DFT results

reaction Mo(N(CH3)2)2* + H* → Mo(N(CH3)2)* + HN(CH3)2* on Si-terminated hexagonal MoSi2(10-11) by RPBE//rev-vdW-DF2 (remark: a lower path, on which other bonds change too, may exist) => ΔE‡ from the separately adsorbed reactants 1.34 eV
an isolated pair of neutral In and La atoms, lowest electronic state found, relative to the separate atoms by scalar-relativistic r2SCAN (remark: not checked against measurements; r2SCAN's free La atom has a configuration that isn't the lowest in CCSD(T)) => pair interaction energy at an interatomic distance of 1.8 Å 13.74 eV, pair interaction energy at an interatomic distance of 2 Å 5.838 eV, pair interaction energy at an interatomic distance of 2.2 Å 1.988 eV, pair interaction energy at an interatomic distance of 2.4 Å 0.135 eV, pair interaction energy at an interatomic distance of 2.6 Å -1.011 eV, pair interaction energy at an interatomic distance of 2.8 Å -1.548 eV
reaction of adsorbed Al(CH3)2Cl with adsorbed TiBr4 to give adsorbed Al(CH3)2BrCl and adsorbed TiBr3 on Al-terminated γ-TiAl(110) by r2SCAN+rVV10//rev-vdW-DF2 (remark: this method puts whole depositions too far uphill; the energy of spin polarization is rev-vdW-DF2's; the slab's lower magnetic state isn't used) => reaction energy with each species adsorbed separately 0.54 eV
the reaction Ir(acac)3* + O* → Ir(CH3C(O)CC(CH3)O)(acac)2* + OH* on Ir(211), acac: acetylacetonate by harmonic transition-state theory on r2SCAN+rVV10//rev-vdW-DF2 (remark: the same calculation in rev-vdW-DF2 missed its lab check on barriers) => base-10 logarithm of the per-site forward rate constant in s⁻¹ at 200 °C and unit coverages 0.3, base-10 logarithm of the per-site forward rate constant in s⁻¹ at 300 °C and unit coverages 2.5, base-10 logarithm of the per-site forward rate constant in s⁻¹ at 400 °C and unit coverages 4.1, log10 of the site-normalized backward rate constant in s⁻¹ at unit coverages, 300 °C -11.5
a free-standing (001) film of 6 cation layers cut from polar orthorhombic (Pca21) Hf0.5Zr0.5O2, polar axis c, Hf and Zr in alternate planes, 1×2 cell, with 2 × (OH⁻ added on the positive face and H⁺ added on the negative face), doped with 1 Ti for Hf per 53 Å² cell, dopants in the outermost cation layer at the polarization's positive face by r2SCAN+rVV10 (remark: this method missed its lab check) => segregation energy relative to the slab center (negative = favorable) -0.925 eV per Ti
a-In–Ga–Zn–O with cation ratio In:Ga:Zn = 4:1:1, O atom (bonded to 2 In and 2 Zn at 1.89 to 2.17 Å), melt-quench model no. 1, without defects by LAK on r2SCAN geometries (remark: such values missed their lab check; a learned potential made the glass) => ¹⁷O QCC (C_Q) 2.27 MHz
(33-64)[1-100] STGB in hcp Ru by PBEsol + Landauer transport (remark: the same calculation in r2SCAN missed its lab check; a lower structure may exist; may depend on the cell's size) => resistance-area product 0.609 fΩ m², ⟨R⟩, average electron reflection probability 49.4 %, area-normalized Landauer conductance 0.8114 ×10¹⁵ S/m²
polar orthorhombic (Pca21) HfO2 with La on 3.12% of the cation sites, Al on 3.12% of the cation sites and compensating vacancies on 1.56% of the O sites, stress-free, one quasi-random Hf30LaAlO63 cell, single domain, axis 1 the long one and 3 along the polarization as counted from fluorite by hybrid DFT (HSE06) (remark: not checked against measurements) => stiffness coefficient C11 357 GPa, stiffness coefficient C22 376 GPa, stiffness coefficient C33 377 GPa, stiffness coefficient C23 117 GPa, stiffness coefficient C13 98 GPa, stiffness coefficient C12 130 GPa